r2SCAN + dilute-defect thermodynamics predicts that Sc_Al–Al_i defect pair in ScAl (Pm-3m) (lowest-energy configuration found) (remark: not checked against measurements) has an effective (Arrhenius) formation energy at 300 °C (stoichiometric crystal) of 3.85 eV, an effective (Arrhenius) formation energy at 300 °C (0.2 at.% excess Al) of 4.42 eV and an effective (Arrhenius) formation energy at 300 °C (0.2 at.% excess Sc) of 3.44 eV.

rev-vdW-DF2 predicts that Si-terminated HfSi(210) (lattice constants b < c < a) with adsorbed CH3CH2CH2 has a net Bader charge on the adsorbate of -0.65 e, a work function change on adsorption (one adsorbate per 1.07 nm²) of -0.53 eV and a highest harmonic wavenumber of the adsorbate of 3017 cm-1.

transition-state theory on optB88-vdW//r2SCAN+rVV10 gives the reaction O-[C5H13O2Si]* + MoCl5 → O-MoCl4* + [C5H13O2Si]Cl at a full inhibitor layer of trimethoxy(propyl)silane (bound by Si(nPr)(OMe)3 + H* → SiC5H13O2* + CH4O; 2.8 per nm²), less one molecule per cell, on non-crystalline SiO2 with 4.1 surface OH groups per square nanometer (surface cell area 1.45 nm², p = 10 Pa) (remark: not checked against measurements; one patch of a glass that a learned potential made; the slab has a lower form; with estimated vibrations) a log10 of the net rate per site in s⁻¹, ignoring competing reactions (250 °C) of -11.8, a log10 of the net rate per site in s⁻¹, ignoring competing reactions (400 °C) of -9.4 and a log10 of the net rate per site in s⁻¹, ignoring competing reactions (550 °C) of -7.8.

DD-PBE0 gives an O vacancy holding two H in amorphous In-Zn oxide (In:Zn = 1:1) (remark: a learned potential made the glass; not checked against measurements) a standard deviation over sites of the lowest single-hop barrier (charge 0, H moves among the metals) of 0.17 eV.

RPBE//rev-vdW-DF2 gives the reaction of CoCl* with H* forming Co* and HCl* on Co/Si-terminated CoSi2(110) an activation barrier from the separately adsorbed reactants of 0.59 eV.

ωB97M-V//ωB97X-D3(BJ) gives gaseous CI4 (name: tetraiodomethane) a change in the cation's energy on relaxing from the neutral's geometry (the cation is rearranged) of -0.26 eV and a change in the anion's energy on relaxing from the neutral's geometry of -0.53 eV.

PBEsol ΔSCF on r2SCAN+rVV10 geometries gives a surface Zn atom (bonded to 3 O, and to O of the adsorbate; 0.9 Å below the adsorbate-free surface's top heavy atom) beside the adsorbed product of the step O-AlMeCl* + H2O → O-AlCl(OH)* + CH4 (earlier: AlMe2Cl monomer binds at O-H and loses Me as CH4) on amorphous InGaZnO4 with 6.9 OH per nm² (coverage 0.86 per nm²) (remark: its lab check passed, but had no case like this; one small patch, and a learned potential made the glass; the surface is metastable, as it has a lower form; the product may have lower forms) a core-level Zn 2p3/2 binding-energy shift (relative to the substrate's own line) of 0.63 eV.

DFT-r2SCAN predicts that a Ga atom (bonded to 4 O; 3.59 Å from the defect) at an O vacancy holding two H (charge 0; as two H on metals; the missing O was bonded to 3 In and 1 Zn; nearest metals In at 2.0 Å, In at 2.2 Å, In at 2.3 Å, Zn at 3.1 Å and Ga at 3.6 Å) in amorphous In-Ga-Zn oxide (In:Ga:Zn = 2:1:1) (remark: not checked against measurements; a learned potential made the glass; with the core hole its sign may differ) has an initial-state Ga 1s binding-energy shift (relative to its element's mean in the defect-free film) of -0.26 eV and an initial-state Ga 1s binding-energy shift (relative to the same atom without the defect) of 0.13 eV.

a collision-limit estimate on PBE0-D3(BJ) gives the gas-phase reaction NiMe2(tmeda) → NiMe(tmeda) + Me (tmeda: tetramethylethylenediamine) (remark: not checked against measurements) a log10 of an upper bound on the high-pressure rate constant in s⁻¹ (200 °C) of -0.3, a log10 of an upper bound on the high-pressure rate constant in s⁻¹ (300 °C) of 3.2 and a log10 of an upper bound on the high-pressure rate constant in s⁻¹ (400 °C) of 5.6.

DFT-HSE06 gives Lu3NiGa5 (P-62m) (geometry optimized at the r²SCAN level) a product ρλ of resistivity and mean free path (constant mean free path, along a) of 30.2 ×10⁻¹⁶ Ω m², a product ρλ of resistivity and mean free path (constant mean free path, along c) of 26.0 ×10⁻¹⁶ Ω m² and a product ρλ of resistivity and mean free path (constant mean free path, from the conductivity's mean over directions) of 28.7 ×10⁻¹⁶ Ω m².

RPBE on rescaled rev-vdW-DF2 geometries gives one P atom filling a single Ta vacancy 1.2 Å beneath the Si-terminated (10-12) facet of TaSi2 (P displaced from the lattice site after relaxation) (remark: the same calculation in rev-vdW-DF2 missed its lab check on pure metals; metastable, as the impurity lies lower away from the site) a substitution energy (P taken from gaseous PH3 minus 3/2 H2, Ta returned to solid Ta) of 2.46 eV.

rev-vdW-DF2 predicts that O_Si in CsCl-type RuSi(110) (Ru/Si termination, site depth 2.1 Å) (O displaced from the lattice site after relaxation) (remark: this method missed its lab check on pure metals; metastable, as the impurity lies over 1 eV lower away from the site) has a substitution energy (O taken from gaseous H2O minus H2, Si returned to solid Si) of 4.17 eV and a segregation energy (from the like site 4.2 Å deep, negative if this site is favored) of 0.71 eV.